DFT results

HSE predicts that cubic Na2Rh (space group #225) (remark: doubtful: the run may have ended in a false, metastable or unconverged electronic or spin state) has a calculated bandgap of 0.0 eV.

HSE gives ZnAg3 (space group Pm-3m) a calculated bandgap of 0.0 eV.

HSE gives orthorhombic InAl2B2N5 (space group #44) (ε_[001] = +3%, uniaxial) a calculated bandgap of 3.1 eV.

DFT-LDA predicts that orthorhombic CoAu5 (space group #65) (remark: not the ground state) has a calculated bandgap of 0.0 eV.

HISS gives tetragonal W5Mo4 (space group #139) (biaxial ε_∥ = -3%, (100) plane) a calculated bandgap of 0.0 eV.

HSEsol gives rhombohedral InBNP (space group #160) a calculated bandgap of 0.9 eV.

Experiment gives unstrained CrCo2Al (L2_1, Fm-3m) a band gap of 0 eV (metallic, no gap). HSE gives full-Heusler CrCo2Al (biaxial ε_∥ = +2%, (001) plane) (remark: doubtful: the cell isn't fully relaxed) a calculated bandgap of 0.0 eV.

HSE03 gives rhombohedral LaBiFeAlO6 (space group #146) (remark: not the ground state) a calculated bandgap of 2.9 eV.

In the lab, unstrained MgTiO3 (R-3) shows a band gap of 3.7 eV (298 K). SCAN predicts that lithium niobate-type MgTiO3 (ε_[0001] = -1.5%, uniaxial) has a calculated bandgap of 3.9 eV.

optPBE-vdW predicts that Mg2Ir3Sb (space group P-3m1) has a calculated bandgap of 0.0 eV.

HSE03 gives orthorhombic Hf2AlSi2 (space group #71) (+1.6% equibiaxial strain in (010), other strain components zero) a calculated bandgap of 0.0 eV.

r2SCAN+rVV10 gives B2 MnRh a calculated bandgap of 0.0 eV.